Calculated properties

the reaction CH3OH* → CH3* + OH* on Al/Cu-terminated η2-CuAl(001) (axes b < c < a) by optB88-vdW//rev-vdW-DF2 (remark: not checked against measurements) => surface reaction energy ΔE, each adsorbate in its own cell -1.78 eV
cyclo[CCCHCH(O)CHCH]* + O* → cyclo[CCCHCCH(O)CH]* + OH* on Ir(100) by optB88-vdW//rev-vdW-DF2 (remark: not checked against measurements) => surface reaction energy ΔE, each adsorbate in its own cell 1.00 eV
clean Ge(001)-2x1, reaction Si2Cl6(g) → SiCl3* + SiCl3* (dissociative adsorption; the two halves go to opposite ends of two neighbouring dimers) at whichever two nearby dimer atoms give the lowest path (bare Ge and bare Ge), 2.56 nm² surface cell by r2SCAN+rVV10 (remark: not checked against measurements) => reaction energy relative to the separated reactants -2.18 eV
the reaction N2O* → NO* + N* on Mo(110) precovered with 2.3 (EtCp) per nm², 1.75 nm² cell by r2SCAN+rVV10//rev-vdW-DF2 (remark: not checked against measurements; an adsorbed state may be short-lived; it may split as it lands) => surface reaction energy ΔE, each adsorbate in its own cell -1.82 eV